Simulation summary

According to r²SCAN, calcium gallium germanide (Ca$_{6}$GaGe$_{2}$) in Immm, no. 71 has a formation energy per atom of -0.52 eV per atom.

According to r2SCAN+rVV10, OsKOBr$_{4}$ in C2/m, no. 12 has a volume per atom of 25.1 Å³/atom.